DFT results

According to DFT-HSE06, YTiB₄ (Pmmm) (remark: doubtful: it includes the strain energy of another functional's geometry) has a mixing energy relative to YB₂ and TiB₂ in the P6/mmm structure of 104.8 meV per atom.